Within MACE-MPA-0 (machine-learned potential), GaAlWO6 (P-31c) is found to have a volume of 10.4 Å³ per atom.
Within r2SCAN meta-GGA, Ni2ZrSc (P4/mmm) is found to have a volume of 16.1 Å³ per atom.